DFT results

GGA-PBEsol predicts that a neutral Ti vacancy defect in Al2 Co3 Ti1 (space group Cmmm) (36 atoms/cell) has a mean outward relaxation of the nearest neighbours around the defect of 0.005 angstrom and a maximum host-atom displacement of 0.107 angstrom. r²SCAN predicts that a neutral Y vacancy defect in Cu1 Ni3 Y2 (space group P6₃/mmc) (36 atoms/cell) has a mean outward relaxation of the nearest neighbours around the defect of -0.071 angstrom and a maximum host-atom displacement of 0.686 angstrom. r²SCAN+D3(BJ) predicts that a neutral Cl vacancy defect in Cl1 I2 Ti1 (space group Cmcm) (32 atoms/cell) has a mean outward relaxation of the nearest neighbours around the defect of 0.388 angstrom and a maximum host-atom displacement of 0.388 angstrom. r²SCAN gives a neutral Ti vacancy defect (site 3 of 3) in C4 Ta3 Ti5 (space group R3m) (24 atoms/cell) a mean outward relaxation of the nearest neighbours around the defect of 0.053 angstrom and a maximum host-atom displacement of 0.086 angstrom. r²SCAN gives a neutral Au antisite on the Pd site (site 1 of 3) in Ag2 Au1 Pd5 (space group Pbam) (32 atoms/cell) a mean outward relaxation of the nearest neighbours around the defect of 0.015 angstrom and a maximum host-atom displacement of 0.020 angstrom. r²SCAN predicts that a neutral Au vacancy (next to 3 Au) in Sr2Au3Ga (space group Pmm2) (24-atom cell) has a mean outward relaxation of the nearest neighbours around the defect of -0.006 angstrom and a maximum host-atom displacement of 0.036 angstrom. GGA-PBEsol predicts that a neutral Mo antisite on the Co site in Al1 Co2 Mo1 (space group Fm3̄m) (32 atoms/cell) has a mean outward relaxation of the nearest neighbours around the defect of 0.047 angstrom and a maximum host-atom displacement of 0.069 angstrom. r²SCAN predicts that a neutral Pt antisite on the Ga site (site 2 of 3) in Ba2 Ga4 Pd1 Pt3 (space group C222) (30 atoms/cell) has a mean outward relaxation of the nearest neighbours around the defect of 0.122 angstrom and a maximum host-atom displacement of 0.123 angstrom. GGA-PBEsol predicts that a neutral Ca antisite on the Pd site in Ca6 Ge1 Pd2 (space group P31m) (27 atoms/cell) has a mean outward relaxation of the nearest neighbours around the defect of 0.217 angstrom and a maximum host-atom displacement of 1.360 angstrom. r²SCAN predicts that a neutral Te-on-As antisite (site 2 of 2) in La6BiAs3Te2 (space group P-1) (36-atom cell) has a mean outward relaxation of the nearest neighbours around the defect of 0.140 angstrom and a maximum host-atom displacement of 0.157 angstrom. r²SCAN predicts that a neutral Al antisite on the Ni site in Heusler HfNi₂Al (32 atoms/cell) has a mean outward relaxation of the nearest neighbours around the defect of 0.079 angstrom and a maximum host-atom displacement of 0.092 angstrom. r²SCAN+rVV10 gives a neutral Mo antisite on the W site in Mo1 Se8 Ta1 W2 (space group P6̄m2) (36 atoms/cell) a mean outward relaxation of the nearest neighbours around the defect of 0.001 angstrom and a maximum host-atom displacement of 0.005 angstrom. r²SCAN predicts that a neutral Ga-on-As antisite (site 3 of 3) in Ga7As6Sb (space group Imm2) (28-atom cell) has a mean outward relaxation of the nearest neighbours around the defect of -0.006 angstrom and a maximum host-atom displacement of 0.136 angstrom. r²SCAN predicts that a neutral Zn vacancy (site 2 of 3) in MgZn3O4 (space group Cc) (32-atom cell) has a mean outward relaxation of the nearest neighbours around the defect of 0.204 angstrom and a maximum host-atom displacement of 0.224 angstrom. r²SCAN gives a neutral Cr vacancy defect in Al2 Cr1 (space group Cmcm) (48 atoms/cell) a mean outward relaxation of the nearest neighbours around the defect of -0.036 angstrom and a maximum host-atom displacement of 0.223 angstrom. r²SCAN predicts that a neutral Ga antisite on the Sc site in Cu1 Ga2 Sc2 (space group P4/mbm) (30 atoms/cell) has a mean outward relaxation of the nearest neighbours around the defect of 0.011 angstrom and a maximum host-atom displacement of 0.132 angstrom. r²SCAN gives a neutral Ag-on-Bi antisite in Sr2Ag2PBi (space group P3m1) (24-atom cell) a mean outward relaxation of the nearest neighbours around the defect of -0.094 angstrom and a maximum host-atom displacement of 0.111 angstrom. r²SCAN gives a neutral O vacancy defect (next to 1 Bi and 3 Pb) in Bi1 F1 O2 Pb1 (space group P2₁/m) (30 atoms/cell) a mean outward relaxation of the nearest neighbours around the defect of -0.055 angstrom and a maximum host-atom displacement of 0.309 angstrom. r²SCAN gives a neutral C vacancy defect (next to 6 Ti) in C5 Hf1 Nb1 Ti3 (space group I4mm) (50 atoms/cell) a mean outward relaxation of the nearest neighbours around the defect of 0.123 angstrom and a maximum host-atom displacement of 0.136 angstrom. r²SCAN+D3(BJ) predicts that a neutral Ta antisite on the Mo site in Mo2 S8 Ta1 V1 (space group Imm2) (24 atoms/cell) has a mean outward relaxation of the nearest neighbours around the defect of 0.022 angstrom and a maximum host-atom displacement of 0.024 angstrom. r²SCAN predicts that a neutral W vacancy defect (next to 4 Ta and 4 W) in Mo1 Ta1 W2 (space group Pmmm) (32 atoms/cell) has a mean outward relaxation of the nearest neighbours around the defect of -0.048 angstrom and a maximum host-atom displacement of 0.071 angstrom. r²SCAN predicts that a neutral At antisite on the Te site in At6 Rb2 Te1 (space group I4/m) (36 atoms/cell) has a mean outward relaxation of the nearest neighbours around the defect of 0.161 angstrom and a maximum host-atom displacement of 0.377 angstrom. r²SCAN gives a neutral Zr vacancy defect in Cu1 Pt6 Zr1 (space group P4/mmm) (32 atoms/cell) a mean outward relaxation of the nearest neighbours around the defect of -0.049 angstrom and a maximum host-atom displacement of 0.068 angstrom. r²SCAN gives a neutral Ti vacancy defect in F5 Sr1 Ti1 (space group C2/c) (28 atoms/cell) a mean outward relaxation of the nearest neighbours around the defect of 0.389 angstrom and a maximum host-atom displacement of 1.810 angstrom. GGA-PBEsol gives a neutral Co antisite on the Al site (11-fold site) in Al4 Co2 Sc3 (space group P6̄) (27 atoms/cell) a mean outward relaxation of the nearest neighbours around the defect of -0.084 angstrom and a maximum host-atom displacement of 0.108 angstrom. r²SCAN+D3(BJ) predicts that a neutral Se antisite on the S site (next to 1 Hf and 2 Pt) in Hf1 Pt3 S2 Se6 (space group Cm) (24 atoms/cell) has a mean outward relaxation of the nearest neighbours around the defect of 0.032 angstrom and a maximum host-atom displacement of 0.075 angstrom. HSE gives a neutral Te vacancy defect (site 4 of 6) in Cd6 Hg1 Se1 Te6 (space group R3m) (42 atoms/cell) a mean outward relaxation of the nearest neighbours around the defect of -0.069 angstrom and a maximum host-atom displacement of 1.891 angstrom. r²SCAN+D3(BJ) gives a neutral Te vacancy defect (site 1 of 2) in Pt5 S2 Se6 Te2 (space group Cm) (30 atoms/cell) a mean outward relaxation of the nearest neighbours around the defect of -0.014 angstrom and a maximum host-atom displacement of 0.123 angstrom. r²SCAN gives a neutral Se antisite on the Ag site in Ag4 Se5 Sn1 (space group I4/m) (40 atoms/cell) a mean outward relaxation of the nearest neighbours around the defect of 0.015 angstrom and a maximum host-atom displacement of 0.141 angstrom. r²SCAN gives a neutral S antisite on the Se site in Pt1 S4 Se3 Y8 (space group R3̄m) (32 atoms/cell) a mean outward relaxation of the nearest neighbours around the defect of -0.071 angstrom and a maximum host-atom displacement of 0.083 angstrom. r²SCAN predicts that a neutral In vacancy defect (site 2 of 6) in Al1 Ga1 In6 N8 (space group Cm) (32 atoms/cell) has a mean outward relaxation of the nearest neighbours around the defect of 0.175 angstrom and a maximum host-atom displacement of 0.248 angstrom. r²SCAN gives a neutral Al-on-Co antisite in Rh2CoAl4 (space group P4/mmm) (28-atom cell) a mean outward relaxation of the nearest neighbours around the defect of 0.032 angstrom and a maximum host-atom displacement of 0.084 angstrom.